Calculated properties

HSE06 on r2SCAN+rVV10 geometries gives a free-standing (010) film of 6 cation layers cut from polar orthorhombic (Pca21) ZrO2 (polar axis c, at +1.5% biaxial strain, bare) (remark: not checked against measurements; it may have no barrier to the lower form; only metastable; the k-mesh can miss a band edge) an electron affinity (from the bulk band edge, mean of both faces) of 3.11 eV.

r2SCAN+rVV10 predicts that a free-standing (100) slab of monoclinic (P21/c) Hf0.5Zr0.5O2 with 6 cation layers (Hf and Zr in alternate planes, with 2 × (O replaced by NH) on each face per 27 Å² cell) (remark: not checked against measurements; sensitive to the arrangement of H; the k-mesh can miss a band edge) has an electron affinity (from the bulk band edge, mean of both faces) of 1.88 eV.

r2SCAN+rVV10 predicts that a free-standing (001) film of 2 cation layers cut from monoclinic (P21/c) HfO2 (with 2 × (O replaced by 2 F) on each face per 26 Å² cell) (remark: not checked against measurements; the k-mesh can miss a band edge) has an electron affinity (from the bulk band edge, mean of both faces) of 5.10 eV.